First-principles data

LaOCl(001) (P4/nmm)/ZnSb2O6(100) (P42/mnm) junction
functional: r2SCAN+rVV10 with HSE06 band edges
ΔE_v (film relative to the substrate): 1.03 eV
ΔE_c (film relative to the substrate): 3.82 eV

ScPt3(110) (Pm-3m)/CuGaSe2(110) (I-42d) stack
functional: r2SCAN+rVV10
shortest interatomic distance across the interface: 2.39 Å
interfacial dipole energy: 0.03 eV

Fm-3m LuS(100) on P6222 NbSi2(10-11)
functional: r2SCAN+rVV10
work per unit area to separate the interface into two free surfaces: 1.94 J m⁻²
shortest interatomic distance across the interface: 2.74 Å
contact potential: -2.65 eV

WTeSe/PtS2 van der Waals heterostructure
functional: r2SCAN+rVV10 with HSE06 band edges
remark: this method failed a lab check: barrier for holes
ΔE_v (bottom layer relative to the top layer): -1.464 eV

ZrSi contact on InGaAs2(110)
functional: r2SCAN with HSE06 band edges
remark: this method failed a lab check: a barrier's change between two contacts on one III–V crystal; this method failed a lab check: a barrier's change between two nitrides or other such compounds on Si or Ge
φ_Bn: -0.15 eV
φ_Bp: 0.67 eV

AgAlTe2(110) (I-42d)/PbSe(110) (Fm-3m) stack
functional: r2SCAN+rVV10
work per unit area to separate the interface into two free surfaces: 0.81 J m⁻²
shortest interatomic distance across the interface: 2.38 Å
interfacial dipole energy: 0.64 eV

I-42d AgAlS2(110) on I-42d ZnGeP2(110)
functional: HSE06
remark: not checked against measurements
ΔE_v (film relative to the substrate): -1.17 eV
ΔE_c (film relative to the substrate): 0.15 eV

IrGe contact on 6H-SiC(0001)
functional: r2SCAN with HSE06 band edges
remark: this method failed its lab check
φ_Bn: 1.45 eV
φ_Bp: 1.46 eV

Pnma Mg2SiO4(101) on I-4 ZnIn2Se4(100)
functional: r2SCAN+rVV10
work per unit area to separate the interface into two free surfaces: 0.63 J m⁻²
shortest interatomic distance across the interface: 2.14 Å
interfacial dipole energy: -1.95 eV

BaF2(111) (Fm-3m)/Pt(111) (Fm-3m) stack
functional: r2SCAN+rVV10
remark: this method missed its lab check
film material's bulk static relative permittivity normal to the interface: 7.33
bulk high-frequency dielectric constant of the film material along the film normal: 2.30

amorphous Nd2O3/InP interface
functional: r2SCAN with hybrid band edges
remark: a learned potential made the glass; this method failed its lab check; 4f levels left out
conduction-edge offset (insulator minus the semiconductor): 2.23 eV
valence-edge offset (barrier for holes from the semiconductor into the insulator): 1.393 eV

amorphous Mg0.8Al0.2O1.1/SiGe3 interface
functional: r2SCAN
remark: a learned potential made the glass; this method failed its lab check
density ρ of the insulating film: 2.866 g cm⁻³
electronic dielectric constant of the gate insulator: 2.799

largely disordered Cu3Hf on amorphous ZrO2 with 4.5 O/nm² between them
functional: r2SCAN with HSE06 band edges
remark: a learned potential made the glass; doubtful
φ_Bp: 4.167 eV

W(100) (Im-3m)/KGa3(112) (I-4m2) stack
functional: r2SCAN+rVV10
remark: this method failed a lab check: work of separation
work per unit area to separate the interface into two free surfaces: 3.11 J m⁻²

ZrPt3 contact on AlP(001)
functional: r2SCAN
γ_int: 0.64 J m⁻²

Ag(111) (Fm-3m)/SrZnO2(001) (Pnma) stack
functional: r2SCAN+rVV10
remark: this method failed a lab check: work of separation
work per unit area to separate the interface into two free surfaces: 1.09 J m⁻²